Mo thermal ALD on Mo(321) (precursor: Mo(allyl)Cp(CO)2, reactant: N$_2$H$_4$), doses: 10 Pa for 2 s then 100 Pa for 10 s, with 5 s purges by a mean-field microkinetic model on RPBE//rev-vdW-DF2 (worse than guessing on published processes) (remark: this model missed its lab check; every site acts as a step edge in the model; the precursor already loosens a ligand as it lands; the model has no sink for the precursor's carbon, so any that stays limits growth; saturation is unsure, as dense layers rebuild the surface; no growth of Mo, with solid C favoured; that may be false, as this functional puts deposition too far uphill) → net GPC (Mo, 200 °C) 0.00 atoms/nm², net GPC (Mo, 300 °C) 0.00 atoms/nm²